DFT results

## K3Ge(OH)S3·H2O in P-1
r²SCAN+rVV10 results
enthalpy of formation: -1.26 eV atom⁻¹

## (100) TlCsF4 surface in Pbcm
DFT-r2SCAN results
ionization potential (IP): 6.17 eV

## Mg5SrGe2 in Immm, F_i
DFT (LDA) results
E_b of one added F atom: 5.04 eV
partial atomic volume of a single added F atom: 5.0 Å3
change in total magnetic moment of the cell on adding one F atom: 0.00 Bohr magnetons

## L12 hafnium trialuminide in Pm-3m, S_i
DFT-r2SCAN results
partial atomic volume of a single added S atom: 22.3 Å3
change in total magnetic moment of the cell on adding one S atom: 0.00 Bohr magnetons

## Ga8Sb7N in F-43m
r²SCAN+rVV10, harmonic results
r2SCAN wavenumber of the lowest Γ-point optical phonon (negative when imaginary): 40 1/cm
r2SCAN frequency of the highest-lying Γ phonon before the LO-TO correction: 370 1/cm
lowest cell-doubling phonon frequency (r2SCAN, negative if imaginary): 35 1/cm
most negative vibrational frequency with the r2SCAN meta-GGA (0 if all frequencies are real): 0 1/cm
upper limit of the r2SCAN phonon spectrum: 376 1/cm
mean phonon wavenumber at the r²SCAN level: 156 1/cm

## wurtzite-stannite Cu2ZnGeS4 in Pmn21
the study of doping limits (r²SCAN+rVV10, against HSE06's band edges) results
n-type pinning energy below the CBM: 0.96 eV
p-type dopability limit above the valence band edge: 0.17 eV

## ZnAlSbTe in Pmn21, (010) surface
r²SCAN+rVV10 results
surface energy γ: 0.40 J/m²

## MnFeO4B in Pnma
r²SCAN+U results
mean atomic volume: 10.2 Å³ per atom